Simulation summary

Q: What does DD-RSH-CAM give for iodine at the arsenic position in Al8SbAs7 [F-43m] (an ordered alloy, on the 4b site with 4 Al neighbours at a mean 2.48 Å) (remark: a less sure level; may be too deep; a charge may not be stable)?
A: The (+/2+) thermodynamic transition level above the valence band edge is 1.35 eV, the (+/2+) thermodynamic transition level below the conduction band edge is 0.43 eV, the (0/+) thermodynamic transition level above the valence band edge is 1.52 eV and the donor ionization energy (0/+) is 0.26 eV.

Task: estimate the HSE06 result for Sn on Zn's site next to interstitial H in wurtzite ZnO [P63mc] (net spin 0 μB at charge +3 and 1 μB at charge +2, in a metastable form at charge +3) (remark: one charge is never the lowest (negative U); the pair isn't bound at some charges).
Answer: (2+/3+) thermodynamic transition level above the valence band edge 1.66 eV and (2+/3+) thermodynamic transition level below the conduction band edge 0.88 eV

Q: What does HSE06 give for platinum at the aluminum position in alpha-aluminium oxide (remark: spin-orbit coupling matters here, and is left out; less sure for a partly filled d or f shell; an unsure finite-size correction; the host's gap may be too narrow)?
A: The (5-/3-) thermodynamic transition level above the valence band edge is 7.53 eV and the (5-/3-) thermodynamic transition level below the conduction band edge is 0.59 eV.

Q: What does G₀W₀@r²SCAN + r²SCAN relaxation energies give for interstitial aluminum in hafnium zirconate (HfZrO4) [P-1] (an ordered alloy) (remark: a lower state may be missing; a charge may not be stable; the host's gap may be too narrow; the carriers probably lie mostly on the host's atoms; not converged with the cell's size; not checked against measurements)?
A: The acceptor ionization energy (-/0) is 5.22 eV.

Task: estimate the HSE06 result for potassium at the zinc position in sphalerite zinc telluride (remark: spin-orbit coupling matters here, and is left out; a charge may not be stable; not checked against measurements).
Answer: acceptor ionization energy (-/0) 0.45 eV and (-/0) thermodynamic transition level below the conduction band edge 1.87 eV

Q: What does PBEsol on r²SCAN geometries give for a single interstitial Au atom in a-Si2N2O (mean over cells' lowest sites) (remark: not checked against measurements; a learned potential made the glass)?
A: The (-/+) thermodynamic transition level above the valence band edge is 1.19 eV.

Task: estimate the r2SCAN result for an extra Rh atom in borophosphosilicate glass with three B and two P to 14 Si (mean over cells' lowest sites) (remark: not checked against measurements; the glass is a bond-switching model; inside a band).
Answer: (2+/3+) thermodynamic transition level above the valence band edge -0.95 eV

Q: What does r²SCAN with HSE06 band edges give for interstitial Ti in Al7BN8 [Cm] (an ordered alloy) (remark: a lower state may be missing; the guest may have taken a host atom's site; less sure for a partly filled d or f shell; an unsure finite-size correction; the host's gap may be too narrow)?
A: The (2+/4+) thermodynamic transition level above the valence band edge is 1.39 eV and the (2+/4+) thermodynamic transition level below the conduction band edge is 3.70 eV.

Q: What does r2SCAN give for an oxygen self-interstitial next to germanium at the lanthanum position in A-type lanthanum(III) oxide (in its lowest form at each charge) (remark: the pair may not be bound; not checked against measurements)?
A: The (+/2+) thermodynamic transition level above the valence band edge is 0.13 eV, the pressure derivative of the (+2/+1) level position above the valence-band maximum is -51 meV/GPa and the d(E_C − E_T)/dp, +2/+1 level is 53 meV/GPa.

Q: What does HSE06 give for substitutional titanium in cubic diamond (carbon) (net spin 1 μB at charge +1 and 0 μB at charge 0)?
A: The (0/+) thermodynamic transition level above the valence band edge is 0.05 eV and the donor ionization energy (0/+) is 5.25 eV.

Q: What does r2SCAN give for a silicon antisite on the nitrogen site next to magnesium at the silicon position in β-trisilicon tetranitride (in its lowest form at each charge) (remark: not checked against measurements)?
A: The (0/+) thermodynamic transition level above the valence band edge is 2.40 eV, the pressure derivative of the (+1/0) level position above the valence-band maximum is 26 meV/GPa and the d(E_C − E_T)/dp, +1/0 level is -11 meV/GPa.

Q: What does HSE06 give for substitutional zinc next to substitutional antimony in c-elemental silicon (net spin 1 μB at charge 0 and 0 μB at charge -1)?
A: The acceptor ionization energy (-/0) is 0.30 eV and the (-/0) thermodynamic transition level below the conduction band edge is 0.84 eV.

Q: What does HISS give for iridium at the aluminum position in wurtzite aluminium nitride (net spin 0 μB at charge +2 and 1 μB at charge +1) (remark: this method missed its lab check)?
A: The (+/2+) thermodynamic transition level above the valence band edge is 1.88 eV and the (+/2+) thermodynamic transition level below the conduction band edge is 4.74 eV.

Task: estimate the HISS result for interstitial hydrogen next to an indium vacancy in indium gallium zinc oxide (InGaZnO4) [P2/m] (with its cations ordered, on the In site with 6 O neighbours at a mean 2.19 Å, net spin 1 μB at charge -1 and 0 μB at charge -2) (remark: this method missed its lab check).
Answer: (2-/-) thermodynamic transition level above the valence band edge 1.85 eV and (2-/-) thermodynamic transition level below the conduction band edge 2.19 eV

Task: estimate the HSE06 result for arsenic at the zinc position in MgZn3Se4 [P-43m] (an ordered alloy) (remark: a charge may not be stable; the host's gap may be too narrow).
Answer: (+/2+) thermodynamic transition level above the valence band edge 0.25 eV and (+/2+) thermodynamic transition level below the conduction band edge 2.39 eV

Task: estimate the DD-r²SCAN result for zinc at the gallium position next to lithium at the gallium position in beta-gallia (in its lowest form at each charge) (remark: the pair may not be bound; its two charges lie on unlike sites or axes; not checked against measurements).
Answer: (2-/-) thermodynamic transition level above the valence band edge 2.19 eV, pressure derivative of the (-1/-2) level position above the valence-band maximum -5 meV/GPa and d(E_C − E_T)/dp, -1/-2 level 50 meV/GPa